A Ga atom (neighbours O at 1.86, 1.94, 1.97 and 2.14 Å; H at 1.61 Å; nearest metal Ga at 2.94 Å; 1.61 Å from the defect) at an O vacancy holding one H (charge +1; as H on metal; the missing O was bonded to 3 Ga; nearest metals Ga at 1.9 Å, Ga at 2.3 Å, Ga at 2.3 Å, Zn at 2.5 Å and Ga at 3.4 Å) in amorphous 1:2:1 indium-gallium-zinc oxide was studied in r2SCAN ΔSCF (remark: not checked against measurements; a learned potential made the glass; without the cell's charged background, about 0.2 eV higher per unit of positive charge), where its core-level Ga 2p binding-energy shift (relative to its element's mean in the defect-free film) equals -0.33 eV.

interstitial oxygen in amorphous indium gallium oxide (In:Ga = 3:1) (at a site where it rests at charge 0 as a peroxide ion, with O bonded to In at 2.18 Å, In at 2.20 Å, In at 2.37 Å, and O bonded to Ga at 2.14 Å, In at 2.19 Å) was studied in DD-PBE0 (remark: a learned potential made the glass; not checked against measurements, and a related check on crystals missed; a single hole may be bound too weakly; one site in one model), where its transition level below conduction band (0/-1) equals 0.02 eV, its transition level below conduction band (-1/-2) equals 1.60 eV, its transition level above valence band (0/-1) equals 3.00 eV and its transition level above valence band (-1/-2) equals 1.42 eV.

Within r2SCAN meta-GGA, Cl substituting for V in an off-center position in tetragonal Al3V (I4/mmm) (Al3Ti-type structure) (remark: not checked against measurements) is found to have a formation energy relative to that of Cl's most stable site (extreme Al-rich limit, where a native defect costs no energy) of 0.00 eV, a formation energy relative to that of Cl's most stable site (extreme V-rich limit, where a native defect costs no energy) of 0.85 eV and a formation energy relative to that of Cl's most stable site (chemical potentials midway between their two extremes) of 0.00 eV.

gaseous InMe(OSiMe3) (name: methyl(trimethylsiloxo)indium) was studied in ωB97M-V//ωB97X-D3(BJ), where its In 5s share of the extra electron's orbital in the relaxed anion equals 33 %, its In 5p share of the extra electron's orbital in the relaxed anion equals 29 %, its C 2p share of the extra electron's orbital in the relaxed anion equals 24 %, its C 2s share of the extra electron's orbital in the relaxed anion equals 4 %, its share of the extra electron's orbital in the relaxed anion that lies outside the free atoms' occupied shells equals 5 % and its root-mean-square radius of the extra electron's orbital in the relaxed anion equals 2.2 Å.

Within r2SCAN+rVV10, a single Ru adatom on Mo(110) under 1.5% of biaxial compression (remark: not checked against measurements) is found to have a hopping diffusion barrier in the easiest direction of 0.740 eV.

Within DFT (PBEsol), the band of the Ge-Cl stretch of Cl bonded to Ge (one mode per cell) at the reacting site before the step SiCl2(g) + Cl* → SiCl3* (at a surface Ge atom next to Ge) on Si(001)-(2×1) surface covered with adsorbed chlorine (computational cell 2.4 nm² in area) (remark: not checked against measurements; rough, from few k-points) is found to have an infrared intensity (per cell, summed over both in-plane directions) of 21 km/mol.

Hf0.5Zr0.5O2:(Al,Nb) in the polar Pca2₁ phase, on 12.5% and 12.5% of cation sites respectively (unstressed, a single quasi-random Hf12Zr12Al4Nb4O64 supercell, uniform P reversal in which polar and spacer layers trade places) was studied in HSE06 on r2SCAN+rVV10 geometries (remark: not checked against measurements; may be too low, as this method's own top may lie elsewhere), where its switching barrier equals 0.3 meV per formula unit.

Within ωB97M(2)//PBE0-D3(BJ), the gas-phase reaction Rh(MeCp)(C2H4)2 → Rh(MeCp)(C2H4) + C2H4 (remark: not checked against measurements) is found to have a bond dissociation enthalpy at 298 K of 177.8 kJ/mol.